## Ga3CuBa in I4mm, no. 107, neutral H interstitial, vs. pure elements, 25 atoms/cell
r²SCAN+D3(BJ)-ATM results
formation energy: -0.21 eV